Calculated properties

CoRu₂Sc₃Sn₃ in P6̄2m, #189 by r²SCAN => EFG tensor eigenvalue Vzz for Sn 12.8 ×10²¹ V/m², EFG asymmetry parameter η at the Sn site 0.16
CrNiO₄ in Cmcm, #63 by r2SCAN+U => elastic constant C11 237 GPa, elastic constant C12 61.8 GPa, elastic constant C13 69.7 GPa, elastic constant C22 133 GPa, elastic constant C23 35.1 GPa, elastic constant C33 118 GPa
Cl₆In₂LiTi in P1̄, #2 by r2SCAN+U => mean Bader charge on lithium atoms 0.92 e, mean Bader charge on indium atoms 0.84 e, mean Bader charge on titanium atoms 1.93 e, mean Bader charge on chlorine atoms -0.76 e
AlHfNi₂ in P6₃/mmc, #194 by r²SCAN => G-modulus 74.9 GPa, Young's modulus (Y) 196 GPa, Poisson's ratio ν 0.31, density 9.44 g/cm^3, modulus of hydrostatic compression 169 GPa, universal elastic anisotropy (AU) 0.03
GaN₅O₁₄ in C2, #5 by r2SCAN+rVV10 => elastic constant C44 7.1 GPa, elastic constant C55 9.5 GPa, elastic constant C66 7.8 GPa, elastic constant C15 -1.7 GPa, elastic constant C25 2.7 GPa, elastic constant C35 -1.3 GPa
AgBi₄Pt₃Sr₂ in P4̄m2, #115 by r2SCAN+rVV10 => n(Bi 6p) per atom summed over filled states 3.6, bismuth 6p band centre (filled states only, Fermi level at zero) -3.37 eV
LiSr2La2RuO8 in Imm2 by r²SCAN => mean atoms-in-molecules (AIM) basin volume for Li 2.7 Å^3, mean atoms-in-molecules (AIM) basin volume for Sr 16.1 Å^3, mean atoms-in-molecules (AIM) basin volume for La 18.3 Å^3, mean atoms-in-molecules (AIM) basin volume for Ru 9.3 Å^3, mean atoms-in-molecules (AIM) basin volume for O 13.5 Å^3
Ag5In in C2/m by r²SCAN => volume 18 A^3/atom